Calculations on the (10$\bar{1}$1) face of Mn$_{3}$Fe (space group P6$_{3}$/mmc, #194) (11.5 Å film) with optB86b-vdW (remark: doubtful: it includes the strain energy of another functional's geometry) yield a surface energy of 3.73 J/m2.
With optB88-vdW, we obtain for the (10$\bar{1}$0) face of MnNi$_{5}$ (space group P$\bar{6}$2m, #189) (11.1 Å film) (remark: doubtful: it includes the strain energy of another functional's geometry) a surface energy of 2.91 J/m2.
Calculations on the (001) face of Ti$_{3}$V$_{2}$N$_{4}$ (space group C2/m, #12) (6.2 Å film) with r2SCAN+D3(BJ)-ATM yield a surface energy of 2.79 J/m2.
Calculations on the (001) face of In$_{2}$S$_{2}$Se (space group C2/c, #15) (8.9 Å film) with DFT (PBEsol) yield a surface energy of 0.04 J/m2.
With r2SCAN+SOC, we obtain for the (110) face of Ca$_{5}$Ag (space group P4/mmm, #123) (5.3 Å film) (remark: doubtful: it includes the strain energy of another functional's geometry) a surface energy of 0.52 J/m2.
With rigid-ion Morse (force field), we obtain for the (010) face of CaZrO$_{3}$ (space group Cmcm, #63) (5.2 Å film) a surface energy of 1.90 J/m2.
Calculations on the (11-20) surface of Ta3NbC2N2 (space group P-6m2) (6.0 Å film) with DFT (PBEsol) yield a surface energy of 3.09 J/m2.
With r2SCAN+SOC, we obtain for the (100) face of LaRuIrB$_{2}$ (space group I$\bar{4}$m2, #119) (5.9 Å film) a surface energy of 2.20 J/m2.
Calculations on the (101) face of PdAg$_{4}$Zn$_{5}$ (space group P4/mmm, #123) (9.1 Å film) with DFT (LDA) (remark: doubtful: it includes the strain energy of another functional's geometry) yield a surface energy of 1.81 J/m2.
With DFT (r2SCAN), we obtain for the (010) face of Ca$_{3}$In$_{3}$Sn$_{2}$ (space group Cmcm, #63) (11.6 Å film) a surface energy of 0.46 J/m2.
Calculations on the (101) surface of Hf2WSi2 (space group P4/mbm) (13.0 Å film) with optPBE-vdW (remark: doubtful: it includes the strain energy of another functional's geometry) yield a surface energy of 2.55 J/m2.
With DFT (PBEsol), we obtain for the (101) face of Sr$_{4}$Ca$_{3}$ (space group I4/mmm, #139) (9.1 Å film) a surface energy of 0.47 J/m2.
With DFT (PBEsol), we obtain for the (110) surface of Ti6C3O2 (space group C2/m) (13.0 Å film) a surface energy of 2.92 J/m2.
Calculations on the (100) face of HfSnGe$_{2}$O$_{8}$ (space group Cmmm, #65) (9.7 Å film) with DFT (r2SCAN) yield a surface energy of 1.31 J/m2.
With r2SCAN+SOC, we obtain for the (110) surface of La3Pt3P2 (space group Cmcm) (7.8 Å film) (remark: doubtful: it includes the strain energy of another functional's geometry) a surface energy of 1.34 J/m2.
With HISS, we obtain for the (100) face of HfNb$_{2}$Ga$_{2}$ (space group P4/mbm, #127) (10.5 Å film) (remark: doubtful: it includes the strain energy of another functional's geometry) a surface energy of 2.83 J/m2.